Relaxed structures from a DFT study of these cases, among others:
- HfCl4 adsorbed on a full inhibitor layer of pinacolborane (bound by HBpin + H* → BC6H12O2* + H2; 3.3 per nm²) on amorphous HfO2 with 6.7 OH per nm²
- the reaction O-[C6H12BO2]* + HfCl4 → O-HfCl3* + [C6H12BO2]Cl at a full inhibitor layer of pinacolborane (bound by HBpin + H* → BC6H12O2* + H2; 3.3 per nm²) on amorphous HfO2 with 6.7 OH per nm²
- the reaction O-H* + HfCl4 → O-HfCl3* + HCl at a full inhibitor layer of pinacolborane (bound by HBpin + H* → BC6H12O2* + H2; 3.3 per nm²) on amorphous HfO2 with 6.7 OH per nm²
- the reaction HfCl4 → HfCl3* + Cl* at a full inhibitor layer of pinacolborane (bound by HBpin + H* → BC6H12O2* + H2; 3.3 per nm²) on amorphous HfO2 with 6.7 OH per nm²
- HfCl4 adsorbed on a full inhibitor layer of pinacolborane (bound by HBpin + H* → BC6H12O2* + H2; 3.3 per nm²), less one molecule per cell, on amorphous HfO2 with 6.7 OH per nm²
- the reaction HfCl4 → HfCl3* + Cl* at a full inhibitor layer of pinacolborane (bound by HBpin + H* → BC6H12O2* + H2; 3.3 per nm²), less one molecule per cell, on amorphous HfO2 with 6.7 OH per nm²
- the reaction O-H* + HfCl4 → O-HfCl3* + HCl at a full inhibitor layer of pinacolborane (bound by HBpin + H* → BC6H12O2* + H2; 3.3 per nm²), less one molecule per cell, on amorphous HfO2 with 6.7 OH per nm²
- the reaction HfCl4 → HfCl4* (between the inhibitors) at a full inhibitor layer of pinacolborane (bound by HBpin + H* → BC6H12O2* + H2; 3.3 per nm²), less one molecule per cell, on amorphous HfO2 with 6.7 OH per nm²

They can include metastable forms and reference structures, such as a clean host or a free molecule. Learned potentials proposed many of the starting structures, and made any amorphous part.

A slab (B4C24H58Hf28O71), relaxed in r2SCAN+rVV10 with the first 49 atoms held:
185
Lattice="11.0452 0 0 -0.3012 10.8186 0 0 0 32.5" pbc="T T F"
H 3.936 6.808 6
O 4.147 7.473 6.655
H 0.503 1.544 7.021
H 2.618 3.776 7.005
O 1.034 0.885 7.479
O 1.971 3.436 7.627
H 6.892 8.544 7.691
O 1.544 9.102 7.869
O 9.528 8.735 8.066
Hf 3.057 7.979 8.209
H 4.377 10.627 8.22
O 2.018 6.307 8.3
O 4.565 9.685 8.312
O 6.901 8.257 8.61
Hf -0.088 9.996 8.559
O 10.165 4.413 8.75
Hf 2.333 1.742 8.914
O 4.261 1.958 8.916
Hf 1.026 4.792 8.981
H 6.879 6.044 8.958
O 9.872 0.572 9.287
O 6.962 5.309 9.578
O 7.571 2.533 9.751
Hf 8.725 8.243 9.782
O 1.72 0.124 9.932
Hf 5.617 9.168 10.042
O 1.548 3.061 10.13
Hf 8.717 4.309 10.109
O 3.958 7.954 10.117
Hf 5.618 2.347 10.356
O 9.403 6.454 10.389
O 10.53 9.066 10.431
O 5.564 0.263 10.567
Hf 8.797 1.012 10.78
O 7.66 9.826 10.836
O 0.983 5.385 10.872
O 5.046 4.194 10.951
O 6.887 7.56 10.973
O 9.74 2.813 11.216
Hf 6.206 5.764 11.69
O 1.466 8.172 11.661
Hf 0.733 10.249 11.7
Hf -0.152 6.857 11.828
Hf 0.517 3.438 11.92
O 7.726 4.499 11.956
O 4.279 2.079 12.061
O 6.846 1.814 12.203
Hf 3.387 7.977 12.179
O 5.192 9.052 12.168
O 9.941 0.169 12.279
O 0.97 1.468 12.338
O 4.165 6.11 12.331
O 10.293 5.031 12.581
O 2.794 10.187 12.565
Hf 5.153 0.306 12.654
Hf 4.022 4.014 12.774
O 9.394 8.097 12.795
Hf 7.365 8.682 12.762
O 2.091 3.821 13.161
O 6.736 6.866 13.478
O 6.684 10.448 13.512
Hf 7.463 3.117 13.609
O 5.764 4.242 13.632
O 0.454 9.9 13.719
O 0.406 6.87 13.874
Hf 10.788 1.061 13.997
O -0.064 3.149 14.217
O 3.065 8.115 14.218
O 8.859 1.735 14.301
O 4.42 0.137 14.569
Hf 10.26 5.147 14.559
Hf 10.165 8.584 14.725
Hf 2.247 10.087 14.747
O 8.285 4.725 14.77
H 5.753 4.909 14.949
O 7.91 8.725 14.878
O 6.521 1.853 15.045
O 3.22 5.108 14.976
O 1.595 1.191 15.068
Hf 7.918 0.132 15.159
Hf 1.857 3.315 15.172
Hf 2.004 6.774 15.32
O 3.884 2.827 15.375
Hf 7.479 6.635 15.395
O 9.627 10.495 15.379
O 9.511 6.827 15.58
O 0.806 5.094 15.757
O 1.027 8.6 15.813
O 5.859 5.341 15.873
Hf 4.945 1.309 16.138
O 6.643 0.034 16.798
Hf 4.199 4.622 16.828
H 8.952 4.575 16.904
O 3.162 10.662 16.887
O 3.193 6.525 16.986
H 8.44 2.376 17.277
O 2.312 3.615 17.311
O 7.17 7.234 17.282
O 0.013 3.033 17.472
H 6.533 10.182 17.489
O 5.088 2.772 17.621
H -0.004 9.41 17.607
H 3.288 7.194 17.682
C 9.369 4.725 17.899
H 10.108 5.525 17.868
B 1.167 3.574 18.025
B 2.587 10.115 17.984
H 0.546 7.278 18.107
C 8.888 2.342 18.275
O 2.717 8.769 18.3
C 9.959 3.407 18.358
H 9.28 1.343 18.451
H 8.538 5.028 18.539
B 7.152 7.788 18.481
H 5.339 2.831 18.562
C 10.754 9.67 18.626
H 10.292 10.656 18.595
O 4.647 5.216 18.723
O 7.34 9.171 18.68
O 1.78 10.766 18.903
H 8.087 2.552 18.988
H 10.013 8.953 18.971
H 1.664 6.319 19.107
C 1.031 7.204 19.08
O 0.98 4.01 19.317
C 1.828 8.449 19.405
H 5.419 10.796 19.379
H 4.887 9.111 19.514
C 0.946 9.731 19.508
H 0.338 1.528 19.724
C 10.7 3.553 19.723
O 6.953 7.14 19.69
H 0.262 7.07 19.844
B 4.671 4.678 19.932
C 6.95 9.464 20.048
C 5.494 9.886 19.98
H 7.851 0.702 20.14
O 5.338 3.474 20.247
H 9.999 5.539 20.219
H 3.972 1.246 20.278
H 2.837 2.591 20.304
C 10.896 2.221 20.407
H 3.429 7.424 20.367
H 9.318 8.052 20.509
H 8.859 10.378 20.467
C 2.682 8.173 20.631
C 7.801 10.575 20.617
H 9.942 1.805 20.734
C 10.078 4.555 20.669
C 7.159 8.092 20.758
C 3.554 2.031 20.906
H 9.072 4.228 20.947
O 3.978 5.15 21.034
H 3.176 9.071 20.997
C 0.607 10.039 20.956
H 5.088 10.102 20.968
H -0.172 10.788 21.044
H 0.492 2.343 21.281
C 8.573 7.887 21.287
C 4.669 2.93 21.416
H 2.081 7.748 21.436
H 0.242 9.128 21.436
H 5.165 7.694 21.511
H 1.482 10.383 21.504
H 10.681 4.631 21.577
H 8.663 6.857 21.632
H 5.989 1.267 21.657
H 3.016 1.555 21.728
H 7.615 10.678 21.689
C 6.175 7.848 21.883
H 2.013 3.816 22.032
C 4.128 4.221 22.124
H 8.79 8.551 22.125
C 5.668 2.134 22.231
H 6.471 6.963 22.439
H 6.55 2.723 22.479
H 6.178 8.694 22.576
H 6.106 4.908 22.674
C 2.768 4.054 22.779
C 5.118 4.798 23.123
H 5.211 1.778 23.157
H 2.485 4.991 23.264
H 4.771 5.782 23.438
H 2.787 3.269 23.539
H 5.204 4.162 24.006

A slab (B4C24Cl3H57Hf29O71), relaxed in r2SCAN+rVV10 with the first 49 atoms held:
188
Lattice="11.0452 0 0 -0.3012 10.8186 0 0 0 35" pbc="T T F"
H 3.936 6.808 6
O 4.147 7.473 6.655
H 0.503 1.544 7.021
H 2.618 3.776 7.005
O 1.034 0.885 7.479
O 1.971 3.436 7.627
H 6.892 8.544 7.691
O 1.544 9.102 7.869
O 9.528 8.735 8.066
Hf 3.057 7.979 8.209
H 4.377 10.627 8.22
O 2.018 6.307 8.3
O 4.565 9.685 8.311
O 6.901 8.257 8.61
Hf -0.088 9.996 8.559
O 10.165 4.413 8.75
Hf 2.333 1.742 8.914
O 4.261 1.958 8.916
Hf 1.026 4.792 8.981
H 6.879 6.044 8.958
O 9.872 0.572 9.287
O 6.962 5.309 9.578
O 7.571 2.533 9.751
Hf 8.725 8.243 9.782
O 1.72 0.124 9.932
Hf 5.617 9.168 10.042
O 1.548 3.061 10.13
Hf 8.717 4.309 10.109
O 3.958 7.954 10.117
Hf 5.618 2.347 10.356
O 9.403 6.454 10.389
O 10.53 9.066 10.431
O 5.564 0.263 10.567
Hf 8.797 1.012 10.78
O 7.66 9.826 10.836
O 0.983 5.385 10.872
O 5.046 4.194 10.951
O 6.887 7.56 10.973
O 9.74 2.813 11.216
Hf 6.206 5.764 11.69
O 1.466 8.172 11.661
Hf 0.733 10.249 11.7
Hf -0.152 6.857 11.828
Hf 0.517 3.438 11.92
O 7.726 4.499 11.956
O 4.279 2.079 12.061
O 6.846 1.814 12.203
Hf 3.387 7.977 12.179
O 5.192 9.052 12.168
O 9.937 0.16 12.276
O 0.962 1.462 12.332
O 4.168 6.109 12.325
Hf 5.157 0.308 12.645
O 10.295 5.033 12.584
O 2.802 10.185 12.556
Hf 4.02 4.008 12.79
O 9.399 8.096 12.803
Hf 7.365 8.675 12.764
O 2.085 3.793 13.162
O 6.751 6.872 13.495
O 6.684 10.443 13.523
Hf 7.472 3.122 13.616
O 5.774 4.245 13.643
O 0.454 9.9 13.72
O 0.41 6.869 13.869
Hf 10.77 1.052 13.984
O -0.085 3.144 14.204
O 3.081 8.123 14.218
O 8.845 1.724 14.287
O 4.414 0.226 14.542
Hf 10.26 5.146 14.561
Hf 10.177 8.589 14.729
Hf 2.27 10.1 14.726
O 8.287 4.744 14.753
H 5.845 4.946 14.893
O 3.256 5.128 14.877
O 7.925 8.729 14.888
O 1.578 1.195 15.048
O 6.548 1.855 15.138
Hf 7.914 0.119 15.169
Hf 1.83 3.263 15.155
O 3.886 2.829 15.295
Hf 1.992 6.793 15.301
Hf 7.508 6.695 15.449
O 9.628 10.496 15.38
O 9.537 6.83 15.605
O 0.838 5.085 15.731
O 5.907 5.381 15.839
O 1.04 8.578 15.797
Hf 4.943 1.297 16.183
Hf 4.201 4.626 16.61
O 3.096 10.569 16.735
O 6.268 10.705 16.73
H 8.903 4.22 16.804
O 3.224 6.483 16.952
H 8.668 1.976 17.229
O 2.406 3.629 17.264
O 7.162 7.344 17.329
O 0.156 2.94 17.377
H 6.198 9.998 17.39
O 5.079 2.897 17.557
H 3.32 7.22 17.593
H 0.097 8.738 17.701
C 9.318 4.423 17.793
H 9.956 5.307 17.759
B 2.56 10.001 17.853
B 1.251 3.554 17.966
C 9.162 1.983 18.207
O 2.844 8.697 18.239
H 9.728 1.062 18.328
C 10.063 3.196 18.27
H 8.478 4.648 18.454
H 0.938 6.824 18.513
H 10.249 10.029 18.482
B 7.235 7.631 18.64
C -0.208 9.131 18.669
O 1.644 10.597 18.682
H 8.385 2.032 18.971
Cl 4.927 5.328 19.077
O 1.023 4.003 19.225
H 10.221 8.387 19.168
Cl 5.052 0.476 19.276
O 6.436 8.578 19.287
C 1.51 7.014 19.422
Hf 5.014 2.853 19.543
H 2.284 6.254 19.509
O 8.15 7.064 19.521
C 2.101 8.407 19.465
C 1.025 9.529 19.461
C 10.786 3.454 19.639
H 8.681 9.913 19.639
H 0.574 1.477 19.734
H 9.96 5.414 20.045
H 7.6 0.094 20.106
H 0.839 6.884 20.274
H 3.963 7.892 20.319
C 0.02 2.164 20.372
C 7.93 10.077 20.406
C 10.131 4.465 20.548
O 3.412 2.898 20.602
C 3.1 8.494 20.6
C 7.05 8.851 20.588
H 10.132 1.694 20.692
H 3.434 9.515 20.769
H 9.175 4.088 20.91
C 7.841 7.535 20.859
C 0.723 10.007 20.869
H -0.225 10.536 20.92
Cl 6.843 2.905 21.035
H 6.019 6.37 21.118
H 9.816 8.382 21.119
H 1.516 10.667 21.219
H 0.618 2.38 21.258
H 8.43 10.349 21.338
H 10.792 4.625 21.404
H 7.519 5.518 21.481
H 2.686 8.093 21.528
H 0.667 9.156 21.548
H 5.523 10.085 21.489
C 7.006 6.474 21.562
C 9.119 7.744 21.648
C 6.049 9.154 21.687
H 9.598 6.785 21.846
H 5.324 8.36 21.834
B 3.098 2.71 21.901
O 3.492 1.594 22.609
H 6.889 6.712 22.621
H 8.888 8.21 22.608
H 6.606 9.28 22.619
O 2.408 3.623 22.666
H 0.927 1.205 23.278
H 1.64 10.648 23.72
C 2.934 1.709 23.942
H 4.729 3.81 23.929
C 1.677 0.852 23.988
C 2.636 3.248 24.049
H 0.509 3.157 24.438
H 3.626 5.113 24.383
C 3.842 4.053 24.518
H 4.109 0.122 24.766
H 4.918 1.69 24.809
C 3.959 1.19 24.931
C 1.408 3.604 24.86
H 1.279 4.687 24.87
H 1.238 0.846 24.987
H 4.062 3.872 25.571
H 1.518 3.265 25.893
H 3.613 1.332 25.958

A slab (B4C24Cl4H58Hf29O71), relaxed in r2SCAN+rVV10 with the first 49 atoms held:
190
Lattice="11.0452 0 0 -0.3012 10.8186 0 0 0 35" pbc="T T F"
H 3.936 6.808 6
O 4.147 7.473 6.655
H 0.503 1.544 7.021
H 2.618 3.776 7.005
O 1.034 0.885 7.479
O 1.971 3.436 7.627
H 6.892 8.544 7.691
O 1.544 9.102 7.869
O 9.528 8.735 8.066
Hf 3.057 7.979 8.209
H 4.377 10.627 8.22
O 2.018 6.307 8.3
O 4.565 9.685 8.311
O 6.901 8.257 8.61
Hf -0.088 9.996 8.559
O 10.165 4.413 8.75
Hf 2.333 1.742 8.914
O 4.261 1.958 8.916
Hf 1.026 4.792 8.981
H 6.879 6.044 8.958
O 9.872 0.572 9.287
O 6.962 5.309 9.578
O 7.571 2.533 9.751
Hf 8.725 8.243 9.782
O 1.72 0.124 9.932
Hf 5.617 9.168 10.042
O 1.548 3.061 10.13
Hf 8.717 4.309 10.109
O 3.958 7.954 10.117
Hf 5.618 2.347 10.356
O 9.403 6.454 10.389
O 10.53 9.066 10.431
O 5.564 0.263 10.567
Hf 8.797 1.012 10.78
O 7.66 9.826 10.836
O 0.983 5.385 10.872
O 5.046 4.194 10.951
O 6.887 7.56 10.973
O 9.74 2.813 11.216
Hf 6.206 5.764 11.69
O 1.466 8.172 11.661
Hf 0.733 10.249 11.7
Hf -0.152 6.857 11.828
Hf 0.517 3.438 11.92
O 7.726 4.499 11.956
O 4.279 2.079 12.061
O 6.846 1.814 12.203
Hf 3.387 7.977 12.179
O 5.192 9.052 12.168
O 9.933 0.186 12.278
O 0.971 1.486 12.345
O 4.194 6.13 12.373
O 10.291 5.046 12.596
O 2.771 10.194 12.557
Hf 5.18 0.319 12.656
Hf 7.4 8.713 12.731
O 9.389 8.107 12.849
Hf 4.043 3.945 12.872
O 2.061 4.021 13.181
O 6.817 6.855 13.415
O 6.746 10.456 13.48
Hf 7.439 3.15 13.587
O 5.8 4.355 13.697
O 0.426 9.894 13.72
O 0.395 6.874 13.914
Hf 10.762 1.063 14
O -0.061 3.156 14.204
O 3.031 8.104 14.225
O 8.836 1.772 14.361
O 4.479 0.019 14.535
Hf 10.3 5.151 14.58
O 3.809 2.718 14.747
O 8.296 4.77 14.734
Hf 2.249 10.093 14.736
Hf 10.199 8.597 14.798
O 6.443 1.82 14.87
O 1.56 1.18 15.032
O 7.809 8.681 14.968
Hf 7.853 0.169 15.176
Hf 1.861 3.296 15.15
O 3.286 5.172 15.216
H 5.641 5.25 15.198
Hf 7.517 6.617 15.221
Hf 1.993 6.794 15.369
O 9.561 10.488 15.358
O 9.499 6.823 15.649
O 0.836 5.079 15.788
O 1 8.623 15.841
Hf 4.812 1.48 15.935
O 5.84 5.753 16.054
H 8.876 2.992 16.685
O 3.09 10.814 16.708
O 6.517 0.233 16.782
O 5.309 3.144 17.144
Hf 4.153 4.927 17.098
O 2.688 3.385 17.195
H 9.523 4.577 17.189
O 3.008 6.746 17.185
O 0.456 2.791 17.272
C 9.226 3.584 17.534
H 6.25 10.476 17.557
H 9.782 0.909 17.672
H 3.024 7.534 17.775
H 5.871 2.996 17.939
B 1.585 3.168 17.976
B 2.761 10.429 17.966
C 10.375 2.887 18.219
H 8.397 3.717 18.232
H 0.205 5.523 18.218
O 2.889 9.124 18.409
C 10.013 1.462 18.585
Cl 7.972 9.003 18.652
H 0.728 7.815 18.821
O 2.627 0.472 18.934
H 0.257 9.515 18.867
O 4.452 5.198 19.013
H 10.857 0.965 19.062
H 9.144 1.433 19.244
C 10.887 5.226 19.206
O 1.394 3.439 19.284
H 9.864 5.578 19.335
C -0.043 3.721 19.399
C 0.759 8.722 19.426
C 2.205 9.079 19.715
Cl 6.561 2.597 19.829
H 0.469 5.705 19.959
Cl 7.47 5.814 20.171
H 2.706 7.038 20.158
H 4.559 10.427 20.16
C 2.388 10.546 20.2
H 0.198 8.544 20.342
B 7.964 9.188 20.427
Hf 5.361 4.64 20.6
C 2.879 8.035 20.569
H 3.954 8.195 20.632
H 0.607 0.06 20.717
C 10.506 3.322 20.768
H 9.431 3.509 20.835
C 3.758 10.809 20.795
H 4.198 1.064 20.917
H 10.704 2.273 20.98
C 1.604 0.21 21.13
O 6.878 9.63 21.097
O 9.078 8.968 21.162
H 1.749 1.268 21.354
O 4.142 3.4 21.509
H -0.025 3.917 21.522
H 2.472 8.049 21.582
H 8.7 0.904 21.742
H 3.853 10.325 21.768
H 1.359 10.466 22.065
H 7.019 1.161 22.219
Cl 4.974 6.161 22.442
C 7.935 0.627 22.471
H 7.567 7.199 22.528
C 7.358 9.953 22.456
C 8.654 9.078 22.569
B 3.521 3.186 22.676
O 2.149 3.253 22.836
H 9.287 7.064 22.9
H 10.075 10.677 22.918
C 8.392 7.667 23.062
H 5.912 8.584 23.307
C 9.778 9.723 23.349
H 5.444 10.296 23.348
H 10.644 9.058 23.356
H 8.264 0.951 23.46
C 6.276 9.6 23.453
H 2.724 0.638 23.837
O 4.176 2.856 23.848
H 0.595 1.515 24.06
H 10.807 3.074 24.064
H 1.004 5.175 24.118
H 8.161 7.669 24.129
C 1.891 3.236 24.26
H 9.47 9.888 24.384
C 0.584 2.508 24.506
H 2.724 5.22 24.517
H 6.665 9.696 24.469
C 1.788 4.69 24.703
C 3.04 0.995 24.818
C 3.166 2.514 24.824
H 4.017 0.563 25.039
H 2.329 0.643 25.567
H 0.391 2.41 25.577
H 1.534 4.774 25.76
C 3.617 3.001 26.187
H 3.866 4.061 26.164
H 4.505 2.448 26.496
H 2.836 2.837 26.933

A slab (B3C18Cl3H46Hf29O69), relaxed in r2SCAN+rVV10 with the first 49 atoms held:
168
Lattice="11.0452 0 0 -0.3012 10.8186 0 0 0 35" pbc="T T F"
H 3.936 6.808 6
O 4.147 7.473 6.655
H 0.503 1.544 7.021
H 2.618 3.776 7.005
O 1.034 0.885 7.479
O 1.971 3.436 7.627
H 6.892 8.544 7.691
O 1.544 9.102 7.869
O 9.528 8.735 8.066
Hf 3.057 7.979 8.209
H 4.377 10.627 8.22
O 2.018 6.307 8.3
O 4.565 9.685 8.311
O 6.901 8.257 8.61
Hf -0.088 9.996 8.559
O 10.165 4.413 8.75
Hf 2.333 1.742 8.914
O 4.261 1.958 8.916
Hf 1.026 4.792 8.981
H 6.879 6.044 8.958
O 9.872 0.572 9.287
O 6.962 5.309 9.578
O 7.571 2.533 9.751
Hf 8.725 8.243 9.782
O 1.72 0.124 9.932
Hf 5.617 9.168 10.042
O 1.548 3.061 10.13
Hf 8.717 4.309 10.109
O 3.958 7.954 10.117
Hf 5.618 2.347 10.356
O 9.403 6.454 10.389
O 10.53 9.066 10.431
O 5.564 0.263 10.567
Hf 8.797 1.012 10.78
O 7.66 9.826 10.836
O 0.983 5.385 10.872
O 5.046 4.194 10.951
O 6.887 7.56 10.973
O 9.74 2.813 11.216
Hf 6.206 5.764 11.69
O 1.466 8.172 11.661
Hf 0.733 10.249 11.7
Hf -0.152 6.857 11.828
Hf 0.517 3.438 11.92
O 7.726 4.499 11.956
O 4.279 2.079 12.061
O 6.846 1.814 12.203
Hf 3.387 7.977 12.179
O 5.192 9.052 12.168
O 9.953 0.184 12.268
O 0.986 1.488 12.342
O 4.186 6.13 12.36
Hf 5.158 0.303 12.641
O 10.282 5.039 12.587
O 2.786 10.198 12.56
Hf 4.034 3.949 12.84
O 9.399 8.119 12.821
Hf 7.386 8.69 12.755
O 2.059 4.012 13.17
O 6.803 6.863 13.462
O 6.714 10.457 13.499
Hf 7.464 3.155 13.581
O 5.801 4.335 13.639
O 0.439 9.91 13.721
O 0.402 6.869 13.888
Hf 10.775 1.065 13.992
O -0.06 3.148 14.199
O 3.033 8.126 14.232
O 8.843 1.758 14.311
O 4.476 0.087 14.545
Hf 10.281 5.144 14.567
Hf 2.255 10.103 14.743
O 3.843 2.764 14.758
O 8.29 4.757 14.782
Hf 10.177 8.618 14.769
O 7.873 8.715 14.931
O 1.584 1.197 15.033
O 6.507 1.895 15.002
H 5.697 5.091 14.961
Hf 1.869 3.309 15.127
O 3.259 5.225 15.147
Hf 7.866 0.169 15.167
Hf 7.534 6.644 15.344
Hf 1.942 6.815 15.338
O 9.581 10.518 15.377
O 9.548 6.829 15.593
O 0.819 5.054 15.78
O 0.991 8.645 15.831
O 5.825 5.573 15.862
Hf 4.817 1.514 15.955
H 9.102 2.896 16.649
O 3.103 10.801 16.735
O 6.506 0.142 16.768
Hf 4.193 4.992 16.968
O 2.765 3.403 17.151
H 9.567 4.528 17.187
O 2.864 6.685 17.183
O 0.549 2.745 17.34
O 5.285 3.136 17.298
H 6.088 10.198 17.346
H 6.21 3.246 17.543
C 9.332 3.516 17.519
Cl 7.444 7.212 17.845
H 2.931 7.423 17.816
H 9.853 0.897 17.896
B 1.676 3.245 17.954
B 2.772 10.46 18.001
H 8.448 3.588 18.153
H 0.092 5.639 18.203
C 10.483 2.903 18.284
O 2.819 9.163 18.487
O 4.811 5.776 18.664
C 10.128 1.509 18.759
O 2.725 0.56 18.966
H 0.257 9.748 18.988
H 0.586 8.021 19.057
H 10.99 1.043 19.232
O 1.508 3.679 19.221
C 10.826 5.314 19.199
H 9.77 5.547 19.335
C 0.063 3.835 19.41
H 9.294 1.528 19.463
C 0.709 8.961 19.595
C 2.194 9.21 19.815
H 0.358 5.872 19.938
H 4.668 10.398 20.04
Hf 5.993 6.229 20.068
C 2.521 10.672 20.245
Cl 7.401 4.352 20.333
H 2.613 7.148 20.266
H 0.168 8.888 20.54
C 4.254 0.038 20.725
C 2.806 8.139 20.684
H 4.466 1.107 20.784
C 10.793 3.441 20.835
H 3.881 8.277 20.784
Cl 6.652 8.415 20.813
H 0.822 0.34 20.935
H -0.013 2.4 21.033
H 9.743 3.612 21.064
C 1.859 0.453 21.241
H 2.077 1.516 21.354
H 0.353 4.064 21.494
O 4.855 5.836 21.562
H 2.369 8.157 21.685
H 4.109 10.415 21.711
H 1.681 10.788 22.213
B 4.244 5.287 22.626
O 2.874 5.198 22.764
H 3.67 2.519 23.007
H 1.463 3.081 23.505
O 4.933 4.76 23.696
H 0.512 4.509 23.926
H 4.992 2.219 24.141
C 3.975 2.603 24.052
C 2.629 4.793 24.138
C 1.391 3.922 24.193
C 3.96 4.057 24.508
H 1.594 6.63 24.491
H 3.313 1.983 24.66
C 2.417 6.071 24.939
H 3.31 6.698 24.92
H 1.244 3.536 25.204
C 4.364 4.165 25.963
H 2.163 5.857 25.979
H 5.299 3.627 26.123
H 4.513 5.202 26.257
H 3.602 3.722 26.608

A slab (B3C18Cl4H47Hf29O69), relaxed in r2SCAN+rVV10 with the first 49 atoms held:
170
Lattice="11.0452 0 0 -0.3012 10.8186 0 0 0 32.5" pbc="T T F"
H 3.936 6.808 6
O 4.147 7.473 6.655
H 0.503 1.544 7.021
H 2.618 3.776 7.005
O 1.034 0.885 7.479
O 1.971 3.436 7.627
H 6.892 8.544 7.691
O 1.544 9.102 7.869
O 9.528 8.735 8.066
Hf 3.057 7.979 8.209
H 4.377 10.627 8.22
O 2.018 6.307 8.3
O 4.565 9.685 8.312
O 6.901 8.257 8.61
Hf -0.088 9.996 8.559
O 10.165 4.413 8.75
Hf 2.333 1.742 8.914
O 4.261 1.958 8.916
Hf 1.026 4.792 8.981
H 6.879 6.044 8.958
O 9.872 0.572 9.287
O 6.962 5.309 9.578
O 7.571 2.533 9.751
Hf 8.725 8.243 9.782
O 1.72 0.124 9.932
Hf 5.617 9.168 10.042
O 1.548 3.061 10.13
Hf 8.717 4.309 10.109
O 3.958 7.954 10.117
Hf 5.618 2.347 10.356
O 9.403 6.454 10.389
O 10.53 9.066 10.431
O 5.564 0.263 10.567
Hf 8.797 1.012 10.78
O 7.66 9.826 10.836
O 0.983 5.385 10.872
O 5.046 4.194 10.951
O 6.887 7.56 10.973
O 9.74 2.813 11.216
Hf 6.206 5.764 11.69
O 1.466 8.172 11.661
Hf 0.733 10.249 11.7
Hf -0.152 6.857 11.828
Hf 0.517 3.438 11.92
O 7.726 4.499 11.956
O 4.279 2.079 12.061
O 6.846 1.814 12.203
Hf 3.387 7.977 12.179
O 5.192 9.052 12.168
O 9.954 0.174 12.269
O 0.982 1.479 12.336
O 4.172 6.116 12.341
Hf 5.164 0.301 12.64
O 10.284 5.04 12.58
O 2.79 10.189 12.554
Hf 4.04 3.982 12.801
O 9.399 8.105 12.811
Hf 7.376 8.675 12.762
O 2.085 3.919 13.154
O 6.762 6.863 13.469
O 6.705 10.45 13.492
Hf 7.485 3.135 13.587
O 5.801 4.299 13.605
O 0.444 9.909 13.73
O 0.408 6.872 13.893
Hf 10.782 1.062 13.988
O -0.065 3.155 14.182
O 3.014 8.122 14.239
O 8.86 1.742 14.285
O 4.457 0.098 14.541
Hf 10.259 5.149 14.56
O 8.302 4.707 14.825
Hf 10.157 8.608 14.756
Hf 2.253 10.099 14.755
H 5.735 4.953 14.895
O 7.896 8.724 14.908
O 1.582 1.226 15.04
O 6.521 1.891 14.987
O 3.196 5.22 15.046
Hf 7.893 0.156 15.148
O 3.896 2.876 15.097
Hf 1.851 3.318 15.123
Hf 7.5 6.619 15.387
Hf 1.924 6.824 15.365
O 9.604 10.518 15.393
O 9.528 6.826 15.589
O 0.773 5.058 15.791
O 5.83 5.39 15.826
O 0.979 8.635 15.861
Hf 4.907 1.4 16.027
O 6.557 0.098 16.738
O 3.093 10.769 16.714
Hf 4.176 4.747 16.805
O 3.024 6.575 17.124
O 2.415 3.567 17.23
H 8.72 3.471 17.267
O 7.221 7.056 17.31
H 2.747 0.079 17.414
H 6.242 10.153 17.361
H 8.706 1.711 17.461
O 0.211 2.772 17.456
O 5.051 2.874 17.513
H 10.15 5.336 17.842
C 8.887 2.658 17.974
B 1.277 3.508 17.952
H 3.088 6.948 18.006
B 7.017 7.681 18.448
H 10.528 0.536 18.511
C 10.292 2.662 18.539
H 5.129 2.862 18.483
O 6.537 8.997 18.513
O 4.608 5.364 18.71
H 8.146 2.739 18.773
C 9.968 5.184 18.907
H 8.892 5.175 19.085
C 10.601 1.346 19.241
O 1.033 4.068 19.178
C 10.641 3.917 19.41
H 10.388 6.041 19.439
H 4.238 9.583 19.468
H 6.188 0.599 19.649
H 7.909 0.219 19.702
H 0.569 1.352 19.651
O 7.289 7.196 19.717
H 9.046 9.203 19.682
B 4.61 4.836 19.923
C 6.311 9.321 19.904
H 9.906 1.151 20.059
H 4.628 7.968 20.099
Cl 1.403 8.152 20.104
C 6.638 10.783 20.125
O 4.768 3.46 20.161
C 4.846 9.034 20.192
C 7.283 8.326 20.615
C 8.716 8.851 20.662
C 10.403 3.735 20.894
H 9.359 8.018 20.954
H 9.344 3.542 21.084
O 4.442 5.527 21.117
H 6.95 0.19 21.194
H 6.909 2.526 21.247
H 4.573 9.357 21.197
H -0.057 2.911 21.301
H 2.282 4.015 21.322
H 10.679 4.648 21.423
H 8.827 9.662 21.385
H 4.866 1.131 21.573
H 3.276 1.898 21.647
C 4.935 3.28 21.588
H 6.864 4.261 21.588
C 6.435 3.294 21.86
H 5.875 7.35 21.921
C 4.305 1.963 21.998
C 6.825 7.878 21.986
C 4.213 4.545 22.156
C 2.705 4.361 22.265
Hf 1.131 8.651 22.331
H 7.568 7.203 22.416
H 2.255 5.329 22.499
Cl 0.34 10.806 22.57
H 6.719 8.735 22.656
H 6.661 3.088 22.907
H 4.311 1.855 23.086
H 2.436 3.665 23.062
H 5.832 5.328 23.368
Cl 10.771 7.14 23.364
C 4.786 5.046 23.467
Cl 3.136 8.569 23.459
H 4.226 5.918 23.805
H 4.702 4.273 24.235
